Simulation summary

crystal & symmetry & system & functional & result \\
\hline
ordered Ge$_{0.5}$Si$_{0.5}$O$_{2}$ & No. 65 & - & PBEsol & formation energy -2.2 eV/atom \\
ordered Cd$_{0.25}$Zn$_{0.75}$Se & No. 115 & (110) biaxial strain, ε = +1.5% & LDA & strain energy 2.373 meV per atom; mean in-plane normal stress in the tension-positive convention 1.074 GPa \\